Calculated properties

Calculations on Pt₂CuAl (space group P4/mmm, no. 123) with HSE06 yield a density of states within about 0.2 eV of the Fermi energy of 0.155 states/eV per atom and a ⟨vF⟩ of 8.205 10⁵ m/s. With r2SCAN+rVV10+SOC, we obtain for MgIr₂Al₂ (space group Pmmn, no. 59) a density of states within about 0.2 eV of the Fermi energy of 0.296 states/eV per atom. Calculations on Nb3Ir (space group Pm-3n) (+2.4% biaxial strain in the (111) plane) with HSE06 yield a density of states within about 0.2 eV of the Fermi energy of 0.299 states/eV per atom. Calculations on PuTe (space group Pm-3m) with LDA (VWN) yield a density of states within about 0.2 eV of the Fermi energy of 2.732 states/eV per atom, a ⟨vF⟩ of 0.921 10⁵ m/s, a DOS spin polarization near EF of 92.65 % and a highest spin magnetic moment among all atomic sites of 5.266 Bohr magnetons. With SCAN, we obtain for Ca₂Ir₂Al (space group Immm, no. 71) a density of states within about 0.2 eV of the Fermi energy of 0.443 states/eV per atom. Calculations on YNiO2 (space group P4/mmm) (on the lattice of LaNiO2) with mBEEF yield a density of states within about 0.2 eV of the Fermi energy of 0.121 states/eV per atom and a DOS spin polarization near EF of 49.26 %. With LDA, we obtain for MnNi₆Hg (space group P4/mmm, no. 123) a density of states within about 0.2 eV of the Fermi energy of 1.474 states/eV per atom, a DOS spin polarization near EF of 1.34 % and a highest spin magnetic moment among all atomic sites of 2.487 Bohr magnetons. Calculations on Co₃CuAl₄ (space group P2/m, no. 10) (+3.6% [001] uniaxial strain, lateral dimensions fixed) with r2SCAN yield a density of states within about 0.2 eV of the Fermi energy of 0.495 states/eV per atom, an E(ε) − E(0) of 14.06 meV per atom and a stress along the uniaxial loading direction (positive for tension) of 10.20 GPa. Calculations on BaCaTaNbO6 (space group F-43m) (on the lattice of BaSrTaNbO6) with LDA yield a density of states within about 0.2 eV of the Fermi energy of 0.247 states/eV per atom. Calculations on CuMo₇ (space group P4/mmm, no. 123) with WC yield a density of states within about 0.2 eV of the Fermi energy of 0.875 states/eV per atom. Calculations on Hg₂CdTe₃ (space group P3̄m1, no. 164) (in the Hg₂ZnTe₃ lattice) with r2SCAN yield a density of states within about 0.2 eV of the Fermi energy of 0.474 states/eV per atom. Calculations on LaIrSiP (space group P4/nmm) with LDA yield a density of states within about 0.2 eV of the Fermi energy of 0.357 states/eV per atom.